* NbOI2-type NbOBr2 monolayer, at +2% strain along the metal-oxygen chain axis with the other axis held, relaxed from a polar start: LDA (remark: the same calculation in r2SCAN+rVV10 missed its lab check) metal off-center displacement along the metal–oxygen chain axis 0.125 Å
* an NbOI2-type monolayer of TaOCl2, relaxed from a polar start: LDA (remark: the same calculation in r2SCAN+rVV10 missed its lab check; it has no polar well) metal off-center displacement along the metal–oxygen chain axis 0.000 Å